Calculated properties

compound, space group, method, electron density of states mass [m_e], effective density of conduction states at 300 K [per cm³], distance to the next conduction band [eV], hole mass [m_e], hole density of states mass [m_e], effective density of valence states at 300 K [per cm³]
C₁₆H₁₆O₂S, "P-1, #2", r²SCAN+rVV10, 4.8, 2.7e+20, 0.29, 19, 12, 1.1e+21
GaPd₂Ti₂Sb, "I-42d, #122", r²SCAN, 1.6, 4.9e+19, 0.00, 1.5, 5.3, 3.1e+20
C16H19IO3S, P-1, r²SCAN+rVV10, 3.2, 1.4e+20, 0.18, 3.0, 6.5, 4.1e+20
cesium bromodiiodide, "Pnma, #62", r²SCAN+rVV10, 3.3, 1.5e+20, 0.00, 4.8, 9.7, 7.6e+20